Computed values

C4H8F2O6Pb2S2 (space group C2/c, No. 15) by HSE06 hybrid DFT -> theoretical VBM–CBM gap 5.91 eV
CrNiO3 (space group P-1, No. 2) by r2SCAN+U -> energy offset ΔE to the next same-spin valence band 0.19 eV
ScIrZn (space group Cmcm) by r2SCAN meta-GGA -> volume per atom 16.7 Å3/atom
CaIrPd (space group Imma) by r2SCAN meta-GGA -> width of the hyperbolic region 0.00 eV, mean ε2 over 800–2500 nm (interband only, no Drude term) 39
Zn3(PO4)2·8H2O (space group C2/m, No. 12) by HSE06 hybrid DFT -> theoretical minimum direct energy gap 6.34 eV, theoretical electronic band gap Eg with SOC included 6.19 eV
Bi2Hg (space group C2/c, No. 15) by r2SCAN+rVV10 -> ratio of absorption cross-section to particle volume for a small sphere suspended in water at wavelengths of 400 to 700 nm 17 μm²/μm³, ratio of absorption cross-section to particle volume for a small sphere suspended in water at wavelengths of 700 to 1350 nm 1.7 μm²/μm³
TiCrMn2 (space group P4/mmm) by r2SCAN meta-GGA -> unscreened free-electron (Drude) plasma energy 5.40 eV, minimum Drude plasma frequency over polarization directions 4.90 eV, lowest plasmon excitation energy 16.05 eV, solar absorptance of an opaque sample 45 %, visible light transmittance of a 10 nm film 33 %, width of the hyperbolic region 0.00 eV
Cl5CsPuRb2 (space group Immm, No. 71) by r2SCAN+U -> E_VBM − E_VBM(opposite spin) 5.05 eV, opposite-spin conduction band edge above the CBM 0.11 eV
Ta3Zr4 (space group I4/mmm, No. 139) by r2SCAN meta-GGA -> imaginary part of the interband dielectric function at 0.5 eV 115, imaginary part of the interband dielectric function at 0.75 eV 66, imaginary part of the interband dielectric function at 1 eV 41, imaginary part of the interband dielectric function at 1.25 eV 30, imaginary part of the interband dielectric function at 1.5 eV 20, imaginary part of the interband dielectric function at 2 eV 12
GdSbSc (space group P4/nmm, No. 129) by r2SCAN+rVV10 -> density of states at the Fermi energy 0.52 per eV per atom
Ca2Ni4PdAs3 (space group P-4m2) by r2SCAN meta-GGA -> plasma energy ħω_p 3.92 eV, Fermi velocity vF (rms) 3.76 ×10⁵ m/s, ρ0λ product 12.4 ×10⁻¹⁶ Ω m², smallest intraband plasma frequency 2.91 eV, maximum Drude plasma frequency 4.34 eV, product of resistivity and electron mean free path along the most favourable axis 10.2 ×10⁻¹⁶ Ω m²
Cu5Pd6Sn (space group Cmmm, No. 65) by r2SCAN meta-GGA -> lightness in the CIE L*a*b* color space 82, CIE a* 1, b* 7, chroma (C*ab) 7